[r2SCAN on HSE06 geometries] diamond (C), divacancy, charge -1, spin 1/2, about Cs symmetry, nucleus: C with 4 C at 1.54 to 1.55 Å, 5.3 Å from the atom with the most spin, mean of 2 alike (remark: may be spin-contaminated): Voronoi spin population of the atom = -0.031 electrons
[r²SCAN] amorphous phase of In-Ga-Zn-O with 1:1:4 cation stoichiometry, Zn atom (neighbours O at 1.92, 1.93, 1.97 and 1.99 Å; nearest metal Zn at 2.90 Å; 2.46 Å from the defect) at interstitial H (charge +1; as a hydroxyl; nearest metals Zn at 2.4 Å, Zn at 2.5 Å, Zn at 2.5 Å, Zn at 2.7 Å and In at 3.2 Å) (remark: not checked against measurements; a learned potential made the glass; without the cell's charged background, about 0.2 eV higher per unit of positive charge; with the core hole its sign may differ): initial-state Zn 1s core-level shift (CLS) from the mean Zn binding energy in the defect-free film = 0.10 eV, Zn 1s binding energy shift in the initial-state approximation, relative to the same atom without the defect = 0.35 eV
[LDA] Pca2₁ HfO2 with 12.5% Al on cation sites, compensated by vacancies on 3.12% of O sites, (111) film with εxx = εyy = -2% in the film plane, one Hf28Al4O62 SQS supercell, homogeneous reversal, former spacer layers carrying the polarization afterwards and former polar layers acting as spacers (remark: not checked against measurements; a more distorted form of the stress-free polar phase is lower; probably an upper bound): switching barrier Eb = 13.4 meV per formula unit
[r2SCAN ΔSCF on r2SCAN+rVV10 geometries] hydroxylated monoclinic HfO2(-111) surface (2.3 terminal OH/nm², 2.3 bridging OH/nm²), C atom (in C16H41HfN4; bonded to 2 H, N and C; C-N 1.48 Å, C-C 1.52 Å; one of 3 alike) of reacted Hf(NEt2)4 (turned into C16H41HfN4 (with H from the slab, on O)), at a coverage of 0.57/nm² (remark: not checked against measurements; other products may be lower): core-level C 1s binding-energy shift (relative to C bonded to 2 H, N and C in gaseous Hf(NEt2)4, a mean over 8 such atoms) = -0.07 eV, initial-state part of the C 1s shift (relative to C bonded to 2 H, N and C in gaseous Hf(NEt2)4, a mean over 8 such atoms) = 0.86 eV, final-state (screening) part of the C 1s shift (relative to C bonded to 2 H, N and C in gaseous Hf(NEt2)4, a mean over 8 such atoms) = -0.93 eV
[r2SCAN+rVV10] Re6 cluster on Mo(110), most stable isomer lying flat on the surface: d_min(Re-Re) in the cluster = 2.46 Å, shortest interatomic distance to Mo in the surface = 2.47 Å, Q_Bader of the cluster = -2.07 e, total Hirshfeld spin moment of the cluster = 0.0 Bohr magnetons, cluster–support adhesion energy, E_adh (gas-phase cluster fixed in the adsorbed geometry as reference, positive for binding) = 24.36 eV
[r2SCAN ΔSCF on r2SCAN+rVV10 geometries] bare Co(0001), C atom (bonded to H and 2 C, and to Co of the surface) of intact adsorbed MgCp2, coverage 1.19 per nm² (remark: not checked against measurements; partly dissociated, with a bond stretched by over 18%; at best metastable, as a reacted form is lower): core-level C 1s binding-energy shift (relative to C bonded to H, 2 C and Mg in gaseous MgCp2, after adding the adsorbate-free surface's work function) = -0.49 eV, initial-state part of the C 1s shift (relative to C bonded to H, 2 C and Mg in gaseous MgCp2, after adding the adsorbate-free surface's work function) = 2.12 eV, final-state (screening) part of the C 1s shift (relative to C bonded to H, 2 C and Mg in gaseous MgCp2, after adding the adsorbate-free surface's work function) = -2.61 eV
[HSE06 on r2SCAN geometries] gold interstitial in amorphous SiO2, charge state q = 0, lowest-energy site per supercell, averaged over supercells (remark: not checked against measurements; a learned potential made the glass): incorporation energy relative to an isolated Au atom = 0.05 eV
[dielectric-dependent r2SCAN hybrid on r2SCAN geometries] cubic Si (Fd-3m, cubic), Mn_Si at the 30° Shockley partial, Burgers vector 1/6⟨112⟩, line along ⟨110⟩, glide plane (111), core structure: glide set, with its core atoms paired along the line, one defect per 15.4 Å of line (remark: the same calculation in r2SCAN missed its lab check): Eb to the dislocation (Eb > 0 attractive), EF at midgap, q_core = -1, q_bulk = 0 = 1.05 eV
[one-shot HSE06 on r2SCAN+rVV10 orbitals and geometries] a free-standing (0001) film of 7 cation layers cut from α (corundum, R-3c) Al2O3, indexed on a 4.8 × 4.8 × 13.0 Å cell, 2×2 cell, bare, doped with 2 Ca for Al and 1 O vacancy per 78 Å² cell, dopants in the outermost cation layer (remark: the same calculation in r2SCAN+rVV10 missed its lab check; includes a lasting rearrangement of the host with the dopants in the middle): E_seg of Ca from mid-film, negative = favorable = -1.939 eV per Ca
[binary-encounter-Bethe (BEB) theory on G0W0 levels//ωB97X-D3(BJ)] gaseous WF3Cl2, name: dichlorotrifluorotungsten (remark: not checked against measurements): total electron-impact ionization cross section at the peak = 14.0 Å², electron ionization (EI) cross-section peak energy = 88 eV
[DD-r2SCAN] α-quartz SiO2 (P3221, trigonal), N at the O position adjacent to a Li interstitial, μ_tot(q = +1) = 1 μB, μ_tot(q = 0) = 0 μB (remark: such values missed their lab check): vertical luminescence energy for conduction-band electron capture, initial defect charge +1 = 4.94 eV, E_abs for electron photoemission to the conduction band from q = 0 (vertical) = 7.86 eV, vertical emission energy for radiative capture of a hole by the defect in charge state 0 = 2.72 eV, vertical excitation energy from the VBM to the defect level, initial charge state +1 = 5.64 eV
[RPBE on rescaled rev-vdW-DF2 geometries] Pd_Ni in δ-Ni2Si(100) (Ni-terminated, 0.7 Å below the surface), axes chosen so that b < a < c (remark: the same calculation in rev-vdW-DF2 missed its lab check on pure metals): segregation energy relative to the equivalent site 3.8 Å below the surface (negative if this site is favored) = -0.52 eV
[r2SCAN-D4//ωB97X-D3(BJ)] gas-phase ion-pair formation e⁻ + AsCl2(hmds) → AsCl2⁻ + hmds⁺ (rearranged) + e⁻, hmds: bis(trimethylsilyl)amido (remark: not checked against measurements; a ground state's spin is unsure): thermodynamic threshold (T = 0 K) = 7.11 eV
[PBEsol ΔSCF on r2SCAN+rVV10 geometries] OH-terminated m-ZrO2(-111) (4.5 bridging OH nm⁻²), surface O atom (bonded to 3 Zr, and to Si of the adsorbate; 0.9 Å below the adsorbate-free surface's top heavy atom) beside intact adsorbed SiH2I2, at a coverage of 0.75/nm² (remark: its lab check passed, but had no case like this; at best metastable, as a reacted form is lower; a bond of the surface opens): EB(O 1s) (adsorbate-free surface E_vac = 0, calibrated to one experimental line) = 535.25 eV, O 1s binding energy shift relative to the substrate peak = 0.42 eV
[HSE06 on r2SCAN geometries] amorphous phase of In-Ga-Zn-O with 4:1:1 cation stoichiometry, O atom (neighbours Ga at 1.86 Å (which has 3 O), In at 2.01 Å (4 O), In at 2.15 Å (5 O); 2.48 Å from the defect) at an O vacancy holding one H (charge +1; as H on metal; the missing O was bonded to 2 In, 1 Ga and 1 Zn; nearest metals Ga at 1.9 Å, In at 2.3 Å, Zn at 2.5 Å, In at 2.7 Å and In at 3.9 Å) (remark: such values missed their lab check; a learned potential made the glass): oxygen-17 quadrupolar coupling C_Q = 5.84 MHz, EFG asymmetry parameter η = 0.45
[ωB97M-V/SMD//B3LYP-D4] transition state in the aqueous oxidation of the Ge-H bond of Ge(SiH3)3-H (a cluster model of SiGe) by H2O2 with HCl, 3 further explicit waters, etchant at 1 mol/L, its parts already together, one-step oxidation; at this point: Ge-O forms, H-O forms, Ge-H breaks, O-O breaks and H transfer: Ge-H Wiberg bond order (bond to the leaving group) = 0.72, IAO charge on the central Ge atom = -0.08 e, IAO partial charge of the leaving hydrogen atom = 0.01 e, Wiberg bond order of the Ge–O bond being formed = 0.10